At the DFT (PBEsol) level, Zn4HgSeTe4 [P1, No. 1] shows a hole mass (harmonic mean over directions) of 0.137 m_e.

At the r2SCAN meta-GGA level, NaVBr6 [F-43m, No. 216] (remark: doubtful) shows a hole mass (harmonic mean over directions) of 1.105 m_e.

At the WC level, Nb2MoO8 [Cmm2, No. 35] (+1% (001) biaxial strain) shows a hole mass (harmonic mean over directions) of 2.318 m_e, an energy relative to the unstrained cell of 4.158 meV/atom and a mean in-plane stress, positive in tension of 4.721 GPa.

According to r²SCAN+rVV10, Mg2V2O7 [P-1, No. 2] (remark: doubtful) has a hole mass (harmonic mean over directions) of 2.472 m_e.

At the SCAN level, C6H4S4 [P-1] (remark: doubtful) shows a hole mass (harmonic mean over directions) of 3.088 m_e.

According to DFT (PBEsol), B5AlN4P2 [R3] (+1% biaxial strain in the (0001) plane, other dimensions held) has a hole mass (harmonic mean over directions) of 0.774 m_e, an energy relative to the unstrained cell of 3.612 meV/atom and a mean in-plane stress, positive in tension of 6.537 GPa.

At the DFT-LDA level, ZnAlGaSe2Te2 [C2, No. 5] shows a hole mass (harmonic mean over directions) of 0.232 m_e.

According to r2SCAN meta-GGA, Zn2Si2SbPAs2 [C2, No. 5] has a hole mass (harmonic mean over directions) of 0.185 m_e.

At the DFT (PBEsol) level, In2Al3P5 [R3m, No. 160] (at the lattice parameters of Ga2Al3P5) shows a hole mass (harmonic mean over directions) of 0.317 m_e.

According to vdW-DF3-opt1, Cu2C2N2TeSe [P3m1] has a hole mass (harmonic mean over directions) of 0.403 m_e.

At the r2SCAN meta-GGA level, Cu2ZnGeS2Se2 [P1, No. 1] (at the lattice parameters of Cu2ZnSnS2Se2) shows a hole mass (harmonic mean over directions) of 0.278 m_e.

According to r²SCAN+D3(BJ), SiF4 [C2/c, No. 15] (remark: doubtful) has a hole mass (harmonic mean over directions) of 6.817 m_e.

At the DFT (PBEsol) level, K2PbTa2O7 [I4/mmm] shows a hole mass (harmonic mean over directions) of 1.166 m_e, a shear modulus (Hill average) of 57.99 GPa, a Young's modulus (Hill average) of 147.6 GPa, an elastic constant C11 of 295.6 GPa and an elastic constant C12 of 57.14 GPa.

According to DFT (PBEsol), RbTaCl6 [R-3m] has a hole mass (harmonic mean over directions) of 1.828 m_e.

At the r2SCAN meta-GGA level, Rb4F3Br [Pmmm] (on the lattice of Cs4F3Br) (remark: doubtful) shows a hole mass (harmonic mean over directions) of 2.159 m_e.

At the DFT (PBEsol) level, Cs2Cu2HfSe4 [C222, No. 21] (remark: doubtful) shows a hole mass (harmonic mean over directions) of 1.552 m_e.

At the r2SCAN meta-GGA level, Rb2GeClBr5 [I4mm] (remark: doubtful) shows a hole mass (harmonic mean over directions) of 1.137 m_e.

At the DFT (PBEsol) level, Hf3ZrO8 [P-4m2] (-3% biaxial strain in the (001) plane, other dimensions held) shows a hole mass (harmonic mean over directions) of 1.033 m_e, an energy relative to the unstrained cell of 42.71 meV/atom and a mean in-plane stress, positive in tension of -21.80 GPa.

According to AM05, CsKLaBiSe4 [P2/m] (remark: doubtful) has a hole mass (harmonic mean over directions) of 0.754 m_e.

At the DFT-LDA level, Cs2K3AuO2Te [P-4m2, No. 115] (remark: doubtful) shows a hole mass (harmonic mean over directions) of 1.400 m_e.

At the rVV10 level, C18H16S2 [P2_1/c, No. 14] (remark: doubtful) shows a hole mass (harmonic mean over directions) of 2.787 m_e.

At the r2SCAN meta-GGA level, V4Co5Bi5 [I-4, No. 82] (at the lattice parameters of V4Co5Sb5) shows a hole mass (harmonic mean over directions) of 1.593 m_e.

As measured, unstrained Se (trigonal, P3121) has a hole mass of 1.4 m_e (density-of-states). According to SCAN+rVV10, trigonal Se [P3121] (+4.5% shear strain between [11-20] and [0001]) (remark: doubtful: it relaxed to a cell whose proportions differ from the given one's by over 8%) has a hole mass (harmonic mean over directions) of 0.321 m_e, a median energy of the optical transitions of 3.400 eV, an energy relative to the unstrained cell of 3.872 meV/atom and a shear stress of 1.004 GPa.

According to DFT (PBEsol), CaTeO3 [P2_1/c, No. 14] (at the lattice parameters of SrTeO3) has a hole mass (harmonic mean over directions) of 3.064 m_e.

At the r²SCAN+D3(BJ)-ATM level, RbBr [R3m, No. 160] shows a hole mass (harmonic mean over directions) of 1.593 m_e.

At the HLE17 level, Sc2S3 [Fddd, No. 70] shows a hole mass (harmonic mean over directions) of 0.572 m_e.

At the DFT (PBEsol) level, Ag2CdSiS2Se2 [C2, No. 5] (uniaxial [010] strain of +1.6%, laterally clamped) shows a hole mass (harmonic mean over directions) of 1.029 m_e, an energy relative to the unstrained cell of 1.190 meV/atom and a uniaxial stress, positive in tension of 1.157 GPa.

At the rSCAN level, Al2SSe2 [I4_1md, No. 109] shows a hole mass (harmonic mean over directions) of 0.554 m_e.

At the WC level, Na2ZnSnCl6 [R3, No. 146] shows a hole mass (harmonic mean over directions) of 1.354 m_e.

At the DFT (PBEsol) level, Ba4BiI5 [Immm] (+2.25% shear strain between [010] and [001]) shows a hole mass (harmonic mean over directions) of 0.503 m_e, an energy relative to the unstrained cell of 0.295 meV/atom and a shear stress of 0.090 GPa.

At the r²SCAN+D3(BJ) level, Ti3S5Te [P31m, No. 157] (at the lattice parameters of Hf3S5Te) shows a hole mass (harmonic mean over directions) of 0.814 m_e, a shear modulus (Hill average) of 16.06 GPa, a Young's modulus (Hill average) of 34.59 GPa, an elastic constant C11 of 84.48 GPa and an elastic constant C12 of 6.61 GPa.

At the HSE06 hybrid DFT level, SrTiPb2O6 [F-43m] (remark: doubtful) shows a hole mass (harmonic mean over directions) of 1.315 m_e.